Computed values

MoGeSi (I4mm, No. 107) by r2SCAN meta-GGA -> ΔEf -0.3 eV per atom
ordered AlP₀.₂As₀.₈ (R3m, No. 160) by WC (remark: doubtful: it includes the strain energy of another functional's geometry) -> ΔEf -0.5 eV per atom
GeO₂ (P6₃/mmc, No. 194) by DFT (PBE) -> ΔEf -1.4 eV per atom [experiment: GeO2 (phase not stated): formation enthalpy -580 kJ/mol (298 K)]
Zn₆Cd₂SeS₅Te₂ (Cmm2, No. 35) by PBE+D3(BJ) -> ΔEf -0.7 eV per atom
TiZrHfN₃ (Imm2, No. 44) by SevenNet-l3i5 (machine-learned potential) -> ΔEf -1.7 eV per atom
Pa4S7O (P-43m) by MACE-MPA-0 (machine-learned potential) -> ΔEf -1.8 eV per atom
ZnMgSiO₄ (Imma, No. 74) by AM05 -> ΔEf -2.4 eV per atom
double perovskite ReLiSr₂O₆ (Fm3̄m, No. 225) by SevenNet-l3i5 (machine-learned potential) -> ΔEf -2.3 eV per atom
WNbSe₄ (Pmn2₁, No. 31) by DFT-LDA (remark: doubtful: it includes the strain energy of another functional's geometry) -> ΔEf -0.6 eV per atom
ReW2MoTe8 (Pm) by DFT (PBEsol) (remark: doubtful: it includes the strain energy of another functional's geometry) -> ΔEf -0.1 eV per atom
Sn₃Mg₄SiN₈ (P3m1, No. 156) by DFT (PBE) -> ΔEf -0.4 eV per atom
Rb₂FBr (P4/mbm, No. 127) by DFT (PBE) -> ΔEf -2.2 eV per atom
Sn₂CGe (R3m, No. 160) by PBE+D3(BJ) (remark: doubtful: it includes the strain energy of another functional's geometry) -> ΔEf 0.6 eV per atom
Si₃CSn₂ (Imm2, No. 44) by DFT (PBEsol) -> ΔEf 0.4 eV per atom
ordered MoSe₀.₅Te₁.₅ (Pm, No. 6) by PET-OMAD-S (machine-learned potential) (remark: doubtful: it includes the strain energy of another functional's geometry) -> ΔEf -0.3 eV per atom
NbSiC₂ (R3m, No. 160) by DFT (PBEsol) -> ΔEf 0.1 eV per atom